Task: estimate the HSE06 ΔSCF on r2SCAN+rVV10 geometries result for a C atom (in C6H16HfN2; bonded to 3 H and N; C-N 1.47 Å) of the adsorbed product of the step O-H* + O-Hf(NEtMe)3* → (O)2Hf(NEtMe)2* + HNEtMe (earlier: Hf(NEtMe)4 binds at O-H and loses NEtMe as HNEtMe) on HfO₂(-111) (monoclinic, hydroxylated, 2.3 terminal OH nm⁻² + 2.3 bridging OH nm⁻²) (coverage 0.76 × 10¹⁴ cm⁻²) (remark: not checked against measurements; the product may have lower forms).
Answer: core-level C 1s binding-energy shift (relative to C bonded to 3 H and N in gaseous Hf(NEtMe)4, a mean over 4 such atoms) -0.99 eV

Q: What does PBEsol ΔSCF on HSE06 geometries give for a C atom (bonded to 1 C at 1.65 Å and 3 Si at 1.92 to 1.94 Å; bonded to the added C; 7.0 Å into the 4H-SiC from the other interface) at C on Si's site (charge 0; 6.8 Å into the 4H-SiC from the interface) in a stack of model of the nitrided SiO₂–4H-SiC(11-20) interface (remark: atoms' shifts narrowly missed their lab check; one small model of the interface)?
A: The core-level C 1s binding-energy shift (relative to the mean line inside the 4H-SiC without the defect) is 0.58 eV, the initial-state part of the C 1s shift (relative to the mean line inside the 4H-SiC without the defect) is 0.68 eV and the final-state (screening) part of the C 1s shift (relative to the mean line inside the 4H-SiC without the defect) is -0.10 eV.

Q: What does HSE06 ΔSCF on r2SCAN+rVV10 geometries give for a C atom (in C5H8O2; bonded to 3 H and C; one of 2 alike) of reacted acetylacetone (enol) (turned into C6H11O2 (with CH3 from the slab, on Si)) on amorphous SiO₂ with surface densities of 2.1 OSi(CH3)3 and 2.1 OH per nm² (coverage 0.69 × 10¹⁴ cm⁻²) (remark: not checked against measurements; one small patch, and a learned potential made the glass; the surface is metastable, as it has a lower form; other products may be lower)?
A: The core-level C 1s binding-energy shift (relative to C bonded to 3 H and C in gaseous Hacac, a mean over 2 such atoms) is -1.62 eV.

Q: What does HSE06 ΔSCF on r2SCAN+rVV10 geometries give for a C atom (in C4H10AlO4; bonded to 3 H and O) of the adsorbed product of the step O-AlMe(OiPr)* + O3 → O-Al(OiPr)(OOOMe)* (earlier: AlMe2(OiPr) monomer binds at O-H and loses Me as CH4) on hydroxylated α-Al₂O₃(0001) surface with 15.3 bridging OH groups per nm² (coverage 0.73 × 10¹⁴ cm⁻²) (remark: not checked against measurements; the product may have lower forms)?
A: The core-level C 1s binding-energy shift (relative to C bonded to 3 H and Al in gaseous AlMe2(OiPr)) is 1.39 eV.

Q: What does RPBE ΔSCF on r2SCAN+rVV10 geometries give for a C atom (in C5H5Co; bonded to H, 2 C and Co; one of 5 alike) of the adsorbed product of the step Co(C5H5)(CO)* → Co(C5H5)* + CO* (earlier: CoCp(CO)2 dissociates at its bond to CO) on bare (0001)-oriented cobalt surface (coverage 1.19 × 10¹⁴ cm⁻²) (remark: not checked against measurements; the product may have lower forms)?
A: The core-level C 1s binding-energy shift (relative to C bonded to H, 2 C and Co in gaseous CoCp(CO)2, after adding the adsorbate-free surface's work function) is -2.12 eV.

Q: What does HSE06 ΔSCF on r2SCAN+rVV10 geometries give for a C atom (in C2H6In; bonded to 3 H and In; one of 2 alike) of reacted InMe3 (split into C2H6In (on Ge) and CH3 (on Ge)) on H–Ge(100)(2×1) with one Ge–H bond per dimer atom (coverage 0.78 × 10¹⁴ cm⁻²) (remark: not checked against measurements; other products may be lower)?
A: The core-level C 1s binding-energy shift (relative to C bonded to 3 H and In in gaseous InMe3) is -0.94 eV.

Q: What does PBEsol ΔSCF on r2SCAN geometries give for Cd(C) in cubic diamond (carbon) (charge -2, atom: C with 3 C at 1.48 Å and 1 Cd at 1.92 Å, 1.9 Å from the defect) (remark: such values missed their lab check; one k-point can split like atoms by about 0.3 eV)?
A: The core-level C 1s binding-energy shift (relative to the perfect crystal) is -4.19 eV.

Q: What does PBEsol ΔSCF on r2SCAN+rVV10 geometries give for a C atom (in C5H4; bonded to 2 C, and to 2 Mo of the surface) of the adsorbed product of the step C5H5* → C5H4* + H* (earlier: Cp is adsorbed alone) on bare (110)-oriented molybdenum surface (coverage 0.89 × 10¹⁴ cm⁻²) (remark: not checked against measurements; the product may have lower forms)?
A: The core-level C 1s binding-energy shift (relative to C bonded to H and 2 C in gaseous CpH, C-C 1.35 to 1.46 Å, after adding the adsorbate-free surface's work function) is -1.59 eV.

Task: estimate the PBEsol ΔSCF on r2SCAN+rVV10 geometries result for a C atom (bonded to H and 2 C, and to W of the surface; C-C 1.45 to 1.46 Å, C-surface W 2.19 Å; one of 2 alike) of intact adsorbed pyridine on bare (110)-oriented tungsten surface (coverage 0.88 × 10¹⁴ cm⁻²) (remark: not checked against measurements).
Answer: core-level C 1s binding-energy shift (relative to C bonded to H and 2 C in gaseous pyridine, the lower in binding energy of 2 such, after adding the adsorbate-free surface's work function) -1.80 eV

Task: estimate the HSE06 ΔSCF on r2SCAN+rVV10 geometries result for a C atom (in C4H13N2Si; bonded to 3 H and N; one of 4 alike) of the adsorbed product of the step Si-H* + SiH(NMe2)3 → Si-SiH(NMe2)2* + HNMe2 on hydrogen-passivated Si₀.₅Ge₀.₅(100)-2×1 surface (one H on each dimer atom) (coverage 0.82 × 10¹⁴ cm⁻²) (remark: not checked against measurements; one random arrangement of the alloy; the product may have lower forms).
Answer: core-level C 1s binding-energy shift (relative to C bonded to 3 H and N in gaseous SiH(NMe2)3) -0.73 eV

Task: estimate the HSE06 ΔSCF on r2SCAN+rVV10 geometries result for a C atom (in C6H15O3Ti; bonded to H, O and 2 C; one of 2 alike) of the adsorbed product of the step O-Ti(OiPr)3* + H2O → O-Ti(OH)(OiPr)2* + iPrOH (earlier: Ti(OiPr)4 binds at O-H and loses OiPr as iPrOH) on hydroxylated anatase TiO₂(001) slab with 4.7 terminally bound OH per nm² of surface (coverage 0.78 × 10¹⁴ cm⁻²) (remark: not checked against measurements; the real surface's full reconstruction is left out; the product may have lower forms).
Answer: core-level C 1s binding-energy shift (relative to C bonded to H, O and 2 C in gaseous Ti(OiPr)4) -0.17 eV

Q: What does HSE06 ΔSCF on r2SCAN geometries give for a C(Si)-F(C) pair in 4H-carborundum (4H polytype, charge -3, on the Si site with 4 C at 1.89 to 1.90 Å, atom: C with 1 F at 1.42 Å and 3 Si at 1.86 to 1.87 Å, 1.4 Å from the defect) (remark: such values missed their lab check)?
A: The core-level C 1s binding-energy shift (relative to the same site in the perfect crystal) is 0.46 eV and the core-level C 1s binding-energy shift (relative to the mean over C's sites in the perfect crystal) is 0.49 eV.

Task: estimate the PBEsol ΔSCF on r2SCAN+rVV10 geometries result for a C atom (bonded to 2 H, C and Si) of intact adsorbed (3-aminopropyl)triethoxysilane on hydroxylated (-111) surface of monoclinic ZrO₂ with 4.5 bridging OH groups per nm² (coverage 0.75 × 10¹⁴ cm⁻²) (remark: not checked against measurements; a bond of the surface opens).
Answer: core-level C 1s binding-energy shift (relative to C bonded to 2 H, C and Si in gaseous APTES) 0.29 eV

Task: estimate the r2SCAN ΔSCF on r2SCAN+rVV10 geometries result for a C atom (in CH3N; bonded to 3 H and N) of the adsorbed product of the step NMe2* → NMe* + CH3* (earlier: NMe2 is adsorbed alone) on bare (111)-oriented rhodium surface (coverage 1.01 × 10¹⁴ cm⁻²) (remark: not checked against measurements; the product may have lower forms).
Answer: core-level C 1s binding-energy shift (relative to C bonded to 3 H and N in gaseous HNMe2, after adding the adsorbate-free surface's work function) -1.05 eV, initial-state part of the C 1s shift (relative to C bonded to 3 H and N in gaseous HNMe2, after adding the adsorbate-free surface's work function) 1.60 eV and final-state (screening) part of the C 1s shift (relative to C bonded to 3 H and N in gaseous HNMe2, after adding the adsorbate-free surface's work function) -2.65 eV

Task: estimate the PBEsol ΔSCF on r2SCAN+rVV10 geometries result for a C atom (bonded to 3 H and N; one of 4 alike) of intact adsorbed Mo(NtBu)2(NMe2)2 on bare (0001)-oriented ruthenium surface (coverage 0.63 × 10¹⁴ cm⁻²) (remark: not checked against measurements; partly dissociated, with a bond stretched by over 18%).
Answer: core-level C 1s binding-energy shift (relative to C bonded to 3 H and N in gaseous Mo(NtBu)2(NMe2)2, after adding the adsorbate-free surface's work function) -0.46 eV

Task: estimate the PBEsol ΔSCF on r2SCAN+rVV10 geometries result for a C atom (in C12H33N4Zr; bonded to 3 H and N; C-N 1.44 Å; one of 3 alike) of reacted Zr(NEtMe)4 (turned into C12H33N4Zr (with H from the slab, on O)) on β-Si₃N₄(0001) surface with 6.0 OH and 6.0 NH groups per nm² (coverage 0.67 × 10¹⁴ cm⁻²) (remark: not checked against measurements; the surface is metastable, as it has a lower form; other products may be lower).
Answer: core-level C 1s binding-energy shift (relative to C bonded to 3 H and N in gaseous Zr(NEtMe)4, a mean over 4 such atoms) -0.10 eV

Q: What does r2SCAN ΔSCF on r2SCAN+rVV10 geometries give for a C atom (in C2H6Ga; bonded to 3 H and Ga; one of 2 alike) of the adsorbed product of the step GaMe3 → GaMe2* + Me* on bare (111)-oriented platinum surface (coverage 0.94 × 10¹⁴ cm⁻²) (remark: not checked against measurements; the program warned about the relaxation's electronic state; the product may have lower forms)?
A: The core-level C 1s binding-energy shift (relative to C bonded to 3 H and Ga in gaseous GaMe3, after adding the adsorbate-free surface's work function) is -1.28 eV, the initial-state part of the C 1s shift (relative to C bonded to 3 H and Ga in gaseous GaMe3, after adding the adsorbate-free surface's work function) is 1.13 eV and the final-state (screening) part of the C 1s shift (relative to C bonded to 3 H and Ga in gaseous GaMe3, after adding the adsorbate-free surface's work function) is -2.41 eV.

Task: estimate the RPBE ΔSCF on r2SCAN+rVV10 geometries result for a C atom (in CO; bonded to O, and to 3 Ta of the surface) of reacted CO2 (split into CO (on Ta) and O (on Ta)) on bare (110)-oriented tantalum surface (coverage 0.81 × 10¹⁴ cm⁻²) (remark: not checked against measurements; other products may be lower).
Answer: core-level C 1s binding-energy shift (relative to C bonded to 2 O in gaseous CO2, after adding the adsorbate-free surface's work function) -8.59 eV

Q: What does HSE06 ΔSCF on r2SCAN+rVV10 geometries give for a C atom (in C2H5; bonded to 3 H and C) of the adsorbed product of the step ZnEt2 → ZnEt* + Et* on bare InAs(110) (coverage 0.64 per nm²) (remark: not checked against measurements; the product may have lower forms)?
A: The core-level C 1s binding-energy shift (relative to C bonded to 3 H and C in gaseous ZnEt2) is -1.34 eV.

Q: What does r2SCAN ΔSCF on r2SCAN+rVV10 geometries give for a C atom (in a molecule with no bond to the surface; bonded to H, 2 C and Ru; one of 10 alike) of intact adsorbed RuCp2 on amorphous InGaZnO4 with 6.9 OH per nm² (coverage 0.86 per nm²) (remark: not checked against measurements; one small patch, and a learned potential made the glass; the surface is metastable, as it has a lower form)?
A: The core-level C 1s binding-energy shift (relative to C bonded to H, 2 C and Ru in gaseous RuCp2) is -0.49 eV, the initial-state part of the C 1s shift (relative to C bonded to H, 2 C and Ru in gaseous RuCp2) is 0.32 eV and the final-state (screening) part of the C 1s shift (relative to C bonded to H, 2 C and Ru in gaseous RuCp2) is -0.81 eV.

Q: What does r2SCAN ΔSCF on r2SCAN+rVV10 geometries give for a C atom (in C6H18N3Ti; bonded to 3 H and N; one of 6 alike) of the adsorbed product of the step O-H* + Ti(NMe2)4 → O-Ti(NMe2)3* + HNMe2 on hydroxylated h-La₂O₃(0001) with 10.0 OH nm⁻² (coverage 0.83 × 10¹⁴ cm⁻²) (remark: not checked against measurements; one of several forms of this termination; the surface is metastable, as it has a lower form; the product may have lower forms; a little less sure, as it converged slowly)?
A: The core-level C 1s binding-energy shift (relative to C bonded to 3 H and N in gaseous Ti(NMe2)4, a mean over 8 such atoms) is -1.53 eV and the final-state (screening) part of the C 1s shift (relative to C bonded to 3 H and N in gaseous Ti(NMe2)4, a mean over 8 such atoms) is -0.91 eV.